Computed values

Y2Ru3Rh [#166] / r²SCAN / ε_2 at 3 eV excluding the intraband (Drude) term: 14 / ε_2 at 5 eV excluding the intraband (Drude) term: 7.8
SrCaRu2Si2 [P4mm] / r²SCAN / stiffness coefficient c11: 177 GPa / stiffness coefficient c12: 55.2 GPa / stiffness coefficient c13: 31.3 GPa / stiffness coefficient c33: 39.4 GPa / stiffness coefficient c44: 31.4 GPa / stiffness coefficient c66: 85.5 GPa
KMnAs [#129] / r2SCAN+rVV10 / average Bader charge of K: 0.73 e / average Bader charge of Mn: 0.79 e / average Bader charge of As: -1.53 e
MoSeS3Cl [#2] / r2SCAN+rVV10 / per-atom electron population of the occupied Mo(4d) states: 5.1 / per-atom electron population of the occupied Se(4p) states: 3.8 / centre of gravity of the occupied Se 4p states with respect to the top of the valence band: -3.14 eV / per-atom electron population of the occupied S(3p) states: 4.1 / centre of gravity of the occupied S 3p states with respect to the top of the valence band: -3.34 eV / per-atom electron population of the occupied Cl(3p) states: 5.5
Ti4RuAg [#123] / r²SCAN / abs. cross section per particle volume (small sphere in water, 400–700 nm): 11 μm²/μm³ / abs. cross section per particle volume (small sphere in water, 700–1350 nm): 3.7 μm²/μm³
Cr2FeGe [Ama2] / r²SCAN / magnetic moment per atom: 0.00 Bohr magnetons per atom
green phase Lu-211 / HSE / calculated minimum vertical gap between the valence and conduction bands: 3.73 eV
PaSc2Fe2 [#71] / r²SCAN / product of resistivity and electron mean free path along the least favourable axis: 65.6 ×10⁻¹⁶ Ω m²
YCu5Au7 [#44] / r²SCAN / average interband dielectric loss factor ε″ over the 800–2500 nm band: 57
Cr4OF11 [#2] / r2SCAN+U / electron effective mass m_n* (density of states): 9.0 m_e / CB effective density of states at room temperature: 6.8e+20 per cm³ / energy offset of the next same-spin conduction band: 0.00 eV / absolute energy difference between the majority- and minority-spin conduction band edges: 2.27 eV / density-of-states mass m_d* for holes: 15 m_e / N_v at room temperature: 1.5e+21 per cm³
LaPd3Rh4O12 [#204] / r²SCAN / ε_2 at 3 eV excluding the intraband (Drude) term: 8.8 / ε_2 at 5 eV excluding the intraband (Drude) term: 6.7
MnGaB [#65] / r²SCAN (remark: With all its spins parallel, the crystal lies 8.3 meV per spin above this order in r2SCAN, which is far less than in the model. So its spins don't follow the model, and none of these values can be relied on) / ⟨μ_spin(Mn)⟩ including induced moments: 2.31 μB
Au3SnBi [P21/c] / r²SCAN / product of resistivity and electron mean free path along the least favourable axis: 24.9 ×10⁻¹⁶ Ω m²
CsLiAuSb [#160] / r2SCAN+rVV10 / ε_2 at 0.5 eV excluding the intraband (Drude) term: 12 / ε_2 at 0.75 eV excluding the intraband (Drude) term: 7.2 / ε_2 at 1 eV excluding the intraband (Drude) term: 5.8 / ε_2 at 1.25 eV excluding the intraband (Drude) term: 5.2 / ε_2 at 1.5 eV excluding the intraband (Drude) term: 6.8 / ε_2 at 2 eV excluding the intraband (Drude) term: 8.4
CuSnF6 [P-1] / r²SCAN / stiffness coefficient c45: -5.1 GPa / stiffness coefficient c46: 1.5 GPa / stiffness coefficient c56: 14.5 GPa
AgGa14Al [#123] / r²SCAN / volume: 17.6 Å³ per atom
BeO (beryllium monoxide) [#176] / r²SCAN / average Bader charge of Be: 1.76 e / average Bader charge of O: -1.76 e
PuSeF [P21/m] / r²SCAN / max. atomic-sphere spin moment m_s: 4.49 μB
ScMgPt2 [#123] / r²SCAN / DOS at the Fermi level (SOC included): 0.30 per eV per atom / binding energy per atom relative to free atoms (SOC included): 5.11 eV per atom
Mg4IrCu3 [#123] / r²SCAN / calculated electronic band gap E_g with SOC included: 0.00 eV
Ca3Cu2Ga4 [#12] / r²SCAN / product of resistivity and electron mean free path along the least favourable axis: 26.0 ×10⁻¹⁶ Ω m²
Na2ZnU2(C2O4)6·4H2O [#2] / HSE / max. abs. magnetic moment per U atom (within atomic spheres): 1.75 μB
Sr8MgMn6O20 [#1] / r2SCAN+U / magnetic moment per atom: 0.00 Bohr magnetons per atom
Dy2HgO4 [#12] / r2SCAN shifted to the HSE06 gap / RI (long-wavelength limit): 2.06 / electronic dielectric constant: 4.26 / 589 nm refractive index: 2.12 / long-wavelength birefringence: 0.140 / optical anisotropy Δn (589 nm): 0.155 / constringence: 28
Y4OsCl4 [#15] / r2SCAN+rVV10 / electron effective mass m_n* (density of states): 6.1 m_e / CB effective density of states at room temperature: 3.8e+20 per cm³ / E_CB2 − E_CB1: 0.00 eV / m_h: 1.9 m_e / density-of-states mass m_d* for holes: 4.8 m_e / N_v at room temperature: 2.6e+20 per cm³
α-Ti(HAsO4)2·H2O / r2SCAN+rVV10 / heat of formation: -1.63 eV per atom
C2H6ClNO4S2 [#14] / r2SCAN+rVV10 shifted to the HSE06 gap / n(589 nm) at 6° from c: 1.60 / RI at 589 nm (along b): 1.66 / refractive index at 589 nm nearly normal to the bc plane: 1.75
NaLiCoO3 [#15] / HSE / max. abs. magnetic moment per Co atom (within atomic spheres): 2.14 μB / max. abs. magnetic moment per O atom (within atomic spheres): 0.35 μB
BaCdScF7 [#63] / r²SCAN / electron effective mass m_n* (density of states): 0.72 m_e / CB effective density of states at room temperature: 1.5e+19 per cm³ / E_CB2 − E_CB1: 0.81 eV / m_h: 9.0 m_e / density-of-states mass m_d* for holes: 14 m_e / N_v at room temperature: 1.4e+21 per cm³
Sc5ZrN6 [C2/m] / r²SCAN / CIELAB lightness L*: 50 / CIELAB a*: -5 / yellowness (b*): -18 / CIELAB chroma C*: 18
Pt4Cu3Si [#139] / r²SCAN / ω_p: 6.15 eV / root-mean-square Fermi velocity: 7.74 ×10⁵ m/s / figure of merit ρ_0λ: 10.5 ×10⁻¹⁶ Ω m² / ħω_p,min: 5.53 eV / ħω_p (max): 7.23 eV / ρ × λ (best axis): 7.84 ×10⁻¹⁶ Ω m²
EuYIn2 [#123] / r²SCAN / ε′(633 nm): 1.3 / imaginary dielectric function ε_2(633 nm): 25